Calculated properties

Compound, Space group, Case, Theory, Remark, Result
gaseous Al2(C8H15N2)2(Me)4 (C8H15N2 has SMILES CC(C)(C)N=C1CCC[N-]1), -, "from the crystal with space group P21/c, 4 formula units per primitive cell", rev-vdW-DF2, -, dipole moment 4.26 D; mean Al-N bond length 1.954 Å; mean Al-C bond length 1.989 Å
layer of adsorbed CH₃CH(CH₃)O on Si-terminated TiSi(210) (lattice parameters b < c < a), -, lateral cell area: 0.97 nm², rev-vdW-DF2, not checked against measurements; the surface itself rearranges, "mean formation energy per adsorbate (6.2 per nm², against CH4(g), H2O(g) and H2(g)) 1.44 eV"
arsenic–gold neutral-atom pair in isolation, -, "zero of energy at infinitely separated atoms, lowest electronic state obtained", scalar-relativistic MP2, not checked against measurements, interaction energy (0.5 Å apart) 3108.5 eV; interaction energy (0.6 Å apart) 1630.0 eV; interaction energy (0.7 Å apart) 919.5 eV; interaction energy (0.8 Å apart) 551.3 eV; interaction energy (0.9 Å apart) 342.3 eV; interaction energy (1 Å apart) 214.5 eV
uncharged 180° domain wall in an SnS-type monolayer of SnS, -, "started between two rows, two walls per 6 cells", r2SCAN+rVV10, "not checked against measurements; the wall may be at a saddle, and functionals differ widely", wall energy (negative if stripes are preferred) 57.67 meV/Å; peak polar displacement between the walls as a share of the uniform layer's 0.97
La₂Rh₃Si₅, Ibam, "at the r2SCAN equilibrium geometry, lattice constants ordered c < a < b", DFT-r2SCAN, -, ballistic conductance per area (across the (001) plane) 0.355 ×10¹⁵ S/m²; ballistic conductance per area (across the (100) plane) 0.237 ×10¹⁵ S/m²; ballistic conductance per area (across the (010) plane) 0.289 ×10¹⁵ S/m²; ballistic conductance per area (across the (110) plane) 0.270 ×10¹⁵ S/m²; ballistic conductance per area (across the (101) plane) 0.328 ×10¹⁵ S/m²; ballistic conductance per area (across the (011) plane) 0.344 ×10¹⁵ S/m²
amorphous In-Ga oxide (In:Ga = 1:2), -, "16 O atoms (those within 4 Å of the defect) at an O vacancy holding two H (charge 0; as two H on metals; the missing O was bonded to 4 Ga; nearest metals Ga at 1.6 Å, Ga at 2.1 Å, Ga at 2.3 Å, Ga at 2.3 Å and Ga at 3.2 Å)", DFT-r2SCAN, not checked against measurements; a learned potential made the glass, mean initial-state O 1s binding-energy shift (relative to the same atoms without the defect) -0.03 eV
amorphous ternary oxide containing indium and zinc in a mole ratio of 1 to 5, -, "Zn atom (with a share of the trapped electrons; neighbours O at 1.94, 1.98 and 2.06 Å; nearest metal In at 2.85 Å; 4.37 Å from the defect) at interstitial H (charge -1; as a hydroxyl; nearest metals Zn at 2.3 Å, Zn at 2.4 Å, Zn at 2.4 Å, Zn at 2.5 Å and In at 2.8 Å)", HSE06 on r2SCAN geometries, "such values missed their lab check; a learned potential made the glass; it may ionize in a larger cell; metals trap two of the electrons, and in HSE06 such forms are almost never as stable as charge +1", quadrupole coupling C_Q of ⁶⁷Zn -19.2 MHz; field-gradient asymmetry η 0.66
amorphous HfO₂ film on amorphous InGa₃Zn₂O₈, -, Hf atom (bonded to 7 O at 2.03 to 2.28 Å; 0.2 Å into the amorphous HfO2 from the interface) in a stack, DFT-HSE06, one small model of the interface, intrinsic-atomic-orbital (IAO) charge of Hf (ground state) 1.48 e
"monoclinic ZrO₂, space group P21/c, with Ge substituted on 6.25% of the cation sublattice", -, "in-plane cell vectors of the polar phase's (001) plane scaled by +1% biaxial strain, own orientation of lowest energy, one special quasi-random Zr₃₀Ge₂O₆₄ cell", DFT (LDA), not checked against measurements, "mean static permittivity (at fixed strain) 19.1; static permittivity normal to the film (at fixed strain, with its long axis in the film's plane and its twofold axis in the film's plane) 22.0; mean optical permittivity 5.24; lowest principal static permittivity (at fixed strain) 16.1; middle principal static permittivity (at fixed strain) 19.1; highest principal static permittivity (at fixed strain) 22.0"
amorphous phase of InGaZnO₄ (270 K/ps quench), -, "O atom (bonded to 1 In and 2 Ga at 1.87 to 2.23 Å), defect-free, melt-quenched sample 1", r2SCAN with semicore states, such values missed their lab check; a learned potential made the glass, quadrupole coupling C_Q of ¹⁷O 3.73 MHz
PO* dissociation to O* and P* on the Al/Ir-terminated IrAl(110) surface, -, -, r2SCAN+rVV10//rev-vdW-DF2, not checked against measurements, reaction energy (each species adsorbed separately) -0.06 eV
"W_4/c-TaN(100) (clean surface, distorted cubic substrate)", -, minimum-energy piled-up or vertical arrangement, DFT-PBEsol, "a soft, vacancy-free slab, unlike the real crystal", shortest W-W distance within the cluster 2.45 Å; shortest distance to a surface N atom 2.00 Å; net Bader charge on the cluster 0.34 e; net Hirshfeld spin moment on the cluster 0.0 μB; adhesion energy against the free cluster frozen in this shape (positive if bound) 9.67 eV
beta-Ga₂O₃, C2/m, "F substitutional on O neighboring the Ga vacancy, charge -2, on the Ga site with 4 O at 1.84 to 1.87 Å, the Ga site with 4 O at 1.84 to 1.87 Å, the Ga site with 4 O at 1.84 to 1.87 Å and the O site with 3 Ga at 1.84 to 1.94 Å, atom: O with 3 Ga at 1.89 to 1.94 Å, 2.0 Å from the defect", PBEsol ΔSCF on r2SCAN geometries, such values missed their lab check, core-level O 1s binding-energy shift (relative to the same site in the perfect crystal) -1.75 eV; core-level O 1s binding-energy shift (relative to the mean over O's sites in the perfect crystal) -1.64 eV
"vacancy-compensated Ga-doped Pca2₁ ZrO₂, Ga on 6.25% of cation sites and vacancies on 1.56% of O sites", -, "(001) film, εxx = εyy = +2%, single SQS cell (Zr₃₀Ga₂O₆₃)", DFT-r2SCAN, not checked against measurements; the polar phase is strongly distorted, lattice constant a 5.386 Å; lattice constant b 5.163 Å; lattice constant c 5.037 Å
the gas-phase abstraction SiCl4 + SiH3 → SiCl3 + SiH3Cl, -, -, transition-state theory with Eckart tunneling on r2SCAN-D4//ωB97X-D3(BJ), -, "log10 of the rate constant in cm³ molecule⁻¹ s⁻¹ (100 °C, high-pressure limit) -19.2; log10 of the rate constant in cm³ molecule⁻¹ s⁻¹ (200 °C, high-pressure limit) -17.6; log10 of the rate constant in cm³ molecule⁻¹ s⁻¹ (300 °C, high-pressure limit) -16.6; log10 of the rate constant in cm³ molecule⁻¹ s⁻¹ (400 °C, high-pressure limit) -15.9"
lithium–lutetium neutral-atom pair in isolation, -, "spin-polarized (unrestricted), lowest state found", scalar-relativistic r2SCAN, -, expectation value of S² (0.9 Å apart) 2.02; expectation value of S² (1 Å apart) 2.02; expectation value of S² (1.1 Å apart) 2.04; expectation value of S² (1.2 Å apart) 2.05; expectation value of S² (1.3 Å apart) 2.06; expectation value of S² (1.4 Å apart) 2.08
"aqueous conversion of [Ta(C7H3NO4)(OH)3(H2O)] (pentagonal bipyramidal, singlet, ligand bound by 2 carboxyl O and 1 ring N) to [TaO(C7H3NO4)(OH)(H2O)] (octahedral, singlet, ligand bound by 2 carboxyl O and 1 ring N)", -, "balanced by liquid water; ligand, in any protonation state: dipicolinate", ωB97M-V/SMD//B3LYP-D4 with no outer waters, not checked against measurements, standard Gibbs energy change at 25 °C 23.6 kJ/mol
clean (100)-oriented TiN surface, -, "reaction [CHO2]* + MoO2Cl2 → Cl* + [CHO2]MoO2Cl* at a full inhibitor layer of HCOOH (bound by HCOOH → CHO2* + ½ H2; 5.6 per nm²), 1.78 nm² surface unit cell, gas-phase pressure of 10 Pa", transition-state theory on rev-vdW-DF2//r2SCAN+rVV10, "not checked against measurements; from a constrained structure, not a true saddle; in the adsorbed product the ligand only bridges to the surface; the constraint may raise the top; the product can fall back, so it assumes a further step that takes 1 s; with estimated vibrations", "log10 of the net rate per site in s⁻¹, ignoring competing reactions (250 °C) -14.7; log10 of the net rate per site in s⁻¹, ignoring competing reactions (400 °C) -14.6; log10 of the net rate per site in s⁻¹, ignoring competing reactions (550 °C) -14.5"
β-Si3N4(0001) with 6.0 NH2 and 6.0 NH per nm², -, "gain peak (mostly the Si-H stretch of SiH3 bonded to N; the lower in wavenumber of 2 such) in the infrared difference spectrum (after less before, reacting groups only, field normal to the surface, 20 cm-1 line width) of the step N-H* + SiH3(NiPr2) → N-SiH3* + HNiPr2, 1.5 nm² cell", r2SCAN+rVV10, such values missed their lab check in r2SCAN+rVV10; the product may have lower forms, harmonic wavenumber 2179 cm-1
"one Sr atom on a free-standing graphene membrane with a H-terminated nanopore made by removing one six-membered ring, with 6 rim atoms bearing one H each", -, -, HSE06+rVV10 on r2SCAN+rVV10 geometries, the same calculation in r2SCAN+rVV10 missed its lab check, "binding energy (at its deepest site, against the free atom, positive if bound) 1.00 eV; energy relative to the free atom (at the transition state for passing through) 0.95 eV; energy relative to an adatom on the pristine sheet (at its deepest site) 0.02 eV; energy relative to an adatom on the pristine sheet (at the transition state for passing through) 1.96 eV"
Lu₃Ru, Pnma, "at the r2SCAN equilibrium geometry, lattice constants ordered c < a < b", r2SCAN + SOC + Boltzmann transport with a constant mean free path, the same calculation in r2SCAN missed its lab check, ordinary weak-field Hall coefficient at 295 K (negative if electron-like) (field along a) -10.8 ×10⁻¹⁰ m³/C; ordinary weak-field Hall coefficient at 295 K (negative if electron-like) (field along b) -18.3 ×10⁻¹⁰ m³/C; ordinary weak-field Hall coefficient at 295 K (negative if electron-like) (field along c) -0.761 ×10⁻¹⁰ m³/C; ordinary weak-field Hall coefficient at 295 K (negative if electron-like) (averaged over directions) -9.97 ×10⁻¹⁰ m³/C
Cu, Fm3̄m, "relaxed shear on the (111) plane in the [112̄] direction at a fixed hydrostatic pressure of −2 GPa, stress and strain measured from equilibrium at that pressure", DFT-r2SCAN, -, strain normal to the plane (at 13.1% shear strain) 0.3 %; strain normal to the plane (at 14% shear strain) 0.3 %; strain normal to the plane (at 15.8% shear strain) 0.3 %; strain normal to the plane (at 17.5% shear strain) 0.3 %
the reaction MoH2* → MoH* + H* on Mo(321), -, -, harmonic transition-state theory on r2SCAN+rVV10//rev-vdW-DF2, the same calculation in rev-vdW-DF2 missed its lab check on barriers, "log10 of the forward rate constant in s⁻¹ (200 °C) 11.1; log10 of the forward rate constant in s⁻¹ (300 °C) 11.5; log10 of the forward rate constant in s⁻¹ (400 °C) 11.8; log10 of the backward rate constant in s⁻¹ (300 °C, per site at unit coverages) 10.0"
amorphous ternary oxide containing gallium and zinc in a mole ratio of 1 to 5, -, "Zn atom (with a share of the trapped electrons; neighbours O at 1.95, 1.98 and 2.37 Å; nearest metal Zn at 2.41 Å; 2.38 Å from the defect) at interstitial H (charge -1; as a hydroxyl; nearest metals Zn at 2.4 Å, Zn at 2.4 Å, Zn at 2.6 Å, Zn at 2.6 Å and Zn at 2.7 Å)", DFT-r2SCAN, "such values missed their lab check; a learned potential made the glass; metals trap two of the electrons, and in HSE06 such forms are almost never as stable as charge +1; includes a lasting rearrangement of the glass", quadrupole coupling C_Q of ⁶⁷Zn 34.1 MHz; field-gradient asymmetry η 0.61
4H-SiC, -, "N substitutional on C neighboring a H interstitial, 4H polytype, charge +1, spin 1/2, on the quasi-cubic site of C, about Cs symmetry, nucleus: C with 4 Si at 1.87 to 1.90 Å, 2.32 Å from the atom with the most spin, mean of 2 alike", r2SCAN on HSE06 geometries, this charge is never the stable one, net spin on the atom (in its Voronoi cell) 0.044 electrons
Si(100)-(2×1) with one Si–OH and one Si–H on every dimer (same-side OH ordering along the row), -, "reaction O-H* + SiH2Cl2 → O-SiH2Cl* + HCl (first ligand exchange), lateral cell size 1.18 nm²", transition-state theory on HSE06-D3(BJ)//r2SCAN+rVV10 with a CCSD(T) cluster correction, r2SCAN+rVV10 missed its lab check on barriers, "log10 of the rate constant of crossing the barrier in s⁻¹ (from the adsorbed state, 300 °C) 6.9; log10 of the rate constant of crossing the barrier in s⁻¹ (from the adsorbed state, 400 °C) 7.6"
monoclinic (P21/c) Hf0.5Zr0.5O2 with Ni on 6.25% of the cation sites and compensating vacancies on 3.12% of the O sites, -, "stress-free, one quasi-random Hf15Zr15Ni2O62 cell", DFT (LDA), "not checked against measurements; the gap is narrow, which makes responses unsure", mean optical permittivity 5.35
zinc-blende SiGe, F-43m, "S on Si's site, an ordered alloy, net spin 1 μB at charge +1 and 0 μB at charge 0", DFT-r2SCAN, such values missed their lab check, "relaxation energy (charge +1, from the geometry of charge 0) 0.02 eV; Huang Rhys factor (charge +1, from the geometry of charge 0) 0.88; effective phonon energy (charge +1, along the +1/0 configuration coordinate) 27 meV; relaxation energy (charge 0, from the geometry of charge +1) 0.02 eV; Huang Rhys factor (charge 0, from the geometry of charge +1) 0.85; effective phonon energy (charge 0, along the +1/0 configuration coordinate) 27 meV"
scandium–rhenium neutral-atom pair in isolation, -, "spin-polarized (unrestricted), lowest state found", scalar-relativistic r2SCAN, -, net number of unpaired spins (1.3 Å apart) 0.00; net number of unpaired spins (1.4 Å apart) 0.00; net number of unpaired spins (1.5 Å apart) 0.00; net number of unpaired spins (1.6 Å apart) 2; net number of unpaired spins (1.8 Å apart) 2
HfO2, Pca21, "Al on Hf's site, charge +1, spin 1, about C1 symmetry, nucleus: O with 3 Hf at 2.00 to 2.22 Å, 2.67 Å from the atom with the most spin", r2SCAN on HSE06 geometries, "a lower, rearranged state exists; the electron may be partly the host's own; in a test radical the isotropic part was over 25% off the all-electron value", isotropic ¹⁷O hyperfine coupling a -6.64 MHz; axial ¹⁷O hyperfine coupling b (A∥ = a + 2b) -5.50 MHz
amorphous ternary oxide containing indium and gallium in a mole ratio of 1 to 1, -, "O atom (bonded to 1 In and 2 Ga; to 2 In and 2 Ga without the defect; 3.88 Å from the defect) at interstitial H (charge -1; as a hydroxyl; nearest metals Ga at 2.4 Å, Ga at 2.5 Å, Ga at 2.5 Å, Ga at 2.8 Å and In at 2.9 Å)", DFT-r2SCAN, "not checked against measurements; a learned potential made the glass; it may ionize in a larger cell; metals trap two of the electrons, and in HSE06 such forms are almost never as stable as charge +1; includes a lasting rearrangement of the glass; without the cell's charged background, about 0.2 eV higher per unit of positive charge; with the core hole its sign may differ", initial-state O 1s binding-energy shift (relative to its element's mean in the defect-free film) -0.29 eV; initial-state O 1s binding-energy shift (relative to the same atom without the defect) -0.22 eV
TaSi₂, P6₂22, Ta-on-Si antisite defect, RPBE + dilute-defect thermodynamics, not checked against measurements, effective (Arrhenius) formation energy at 300 °C (stoichiometric crystal) 3.08 eV; effective (Arrhenius) formation energy at 300 °C (0.2 at.% excess Si) 5.74 eV; effective (Arrhenius) formation energy at 300 °C (0.2 at.% excess Ta) 0.00 eV